Calculated properties

Formula, Space group, Method, Remark, Strongest Raman line between 120 and 400 cm⁻¹ [cm⁻¹]
Ca4Nb2O9, "P-3c1, No. 165", r²SCAN, with a line 86% as strong at 328 cm⁻¹, 208